Computed values

At the DFT (PBEsol) level, hexagonal ordered Ge$_{0.5}$Si$_{0.5}$O$_2$ (No. 186) shows a formation energy of -2.10 eV per atom.
According to PBE+D3, orthorhombic InGaAlAs$_3$ (No. 44) (remark: doubtful: it includes the strain energy of another functional's geometry) has a formation energy of -0.34 eV per atom.
At the r2SCAN+rVV10 level, trigonal PbHfCSn (No. 156) (remark: doubtful: it includes the strain energy of another functional's geometry) shows a formation energy of 0.05 eV per atom.
At the DFT-LDA level, rhombohedral GeSb$_2$S$_4$ (No. 160) (remark: doubtful: it includes the strain energy of another functional's geometry) shows a formation energy of -0.37 eV per atom.
According to MACE-MPA-0 (machine-learned potential), tetragonal Sc$_2$PbSnO$_6$ (No. 123) has a formation energy of -1.42 eV per atom.
According to DFT-LDA, orthorhombic W$_2$MoReSe$_8$ (No. 25) (remark: doubtful: it includes the strain energy of another functional's geometry) has a formation energy of -0.52 eV per atom.
At the MACE-MPA-0 (machine-learned potential) level, rhombohedral SrMgS$_2$ (No. 166) shows a formation energy of -1.72 eV per atom.
At the PBE+D3(BJ) level, hexagonal PtSTe (No. 187) shows a formation energy of 0.00 eV per atom.
According to DFT (PBEsol), cubic Sr$_2$NiReO$_6$ (No. 225) (remark: doubtful) has a formation energy of -2.24 eV per atom.
According to MACE-MPA-0 (machine-learned potential), orthorhombic Ta$_3$Te$_2$ (No. 39) has a formation energy of -0.20 eV per atom.
According to PBE+D3, perovskite cadmium metastannate (remark: doubtful: it includes the strain energy of another functional's geometry) has a formation energy of -1.48 eV per atom.
At the r2SCAN meta-GGA level, tetragonal Pb$_2$CrMoO$_8$ (No. 119) (remark: doubtful) shows a formation energy of -1.84 eV per atom.
At the DFT-LDA level, trigonal SbBAs$_2$ (No. 156) (remark: doubtful: it includes the strain energy of another functional's geometry) shows a formation energy of 0.40 eV per atom.
At the r2SCAN meta-GGA level, PtPd3Si4 (Amm2) (remark: doubtful: it includes the strain energy of another functional's geometry) shows a formation energy of -0.49 eV per atom.
According to PET-MAD-S 1.6 (machine-learned potential), trigonal Ga$_3$NP$_2$ (No. 156) has a formation energy of -0.34 eV per atom.
According to DFT-LDA, LaRu2P2 (I4/mmm) (remark: doubtful: it includes the strain energy of another functional's geometry) has a formation energy of -1.08 eV per atom.
According to PBE+D3(BJ), rhombohedral AlGaSe$_2$Te (No. 160) has a formation energy of -0.49 eV per atom.
At the DFT (PBEsol) level, orthorhombic ordered AgScTe$_{0.5}$Se$_{1.5}$ (No. 42) shows a formation energy of -0.84 eV per atom.
According to DFT (PBE), Hf3TiSe8 (C2/m) (remark: doubtful: it includes the strain energy of another functional's geometry) has a formation energy of -1.10 eV per atom.
At the PET-OMat-S (machine-learned potential) level, hexagonal ScB$_3$N$_4$ (No. 187) (remark: doubtful: it includes the strain energy of another functional's geometry) shows a formation energy of 0.13 eV per atom.
At the r2SCAN meta-GGA level, orthorhombic ordered Hf$_{0.25}$Ti$_{0.75}$Si (No. 47) shows a formation energy of -0.50 eV per atom.
At the rVV10 level, trigonal Ga$_2$NCl (No. 156) shows a formation energy of -0.42 eV per atom.
At the DFT-LDA level, monoclinic ordered GeS$_{0.25}$Se$_{0.75}$ (No. 6) (remark: doubtful: it includes the strain energy of another functional's geometry) shows a formation energy of -0.24 eV per atom.
At the PET-OMat-S+D3(BJ) (machine-learned potential) level, monoclinic ordered ZnSe$_{0.5}$Te$_{0.5}$ (No. 6) shows a formation energy of -0.51 eV per atom.
According to DFT (PBEsol), rhombohedral ScY$_2$Al$_2$N$_5$ (No. 160) has a formation energy of -1.39 eV per atom.
At the DFT (PBE) level, Ni2InSb (Pmma) shows a formation energy of -0.20 eV per atom.
At the r2SCAN meta-GGA level, half-Heusler ThPtSn shows a formation energy of -1.19 eV per atom.
According to DFT (PBEsol), trigonal TaSiC$_2$ (No. 156) has a formation energy of 0.01 eV per atom.
According to PET-MAD-S 1.6 (machine-learned potential), ZnAuCu (Imma) has a formation energy of 0.02 eV per atom.
At the WC level, hexagonal Au$_2$AgSb (No. 187) (remark: doubtful: it includes the strain energy of another functional's geometry) shows a formation energy of 0.12 eV per atom.
According to DFT (PBEsol), rhombohedral ordered Cd$_{0.25}$Zn$_{0.75}$O (No. 160) has a formation energy of -1.33 eV per atom.
According to PET-OMat-S (machine-learned potential), orthorhombic cadmium monoantimonide (No. 47) (remark: doubtful: it relaxed to a cell whose proportions differ from the given one's by over 8%) has a formation energy of 0.11 eV per atom. In experiments on CdSb (Pbca), the formation enthalpy is -15.1 kJ/mol (298 K).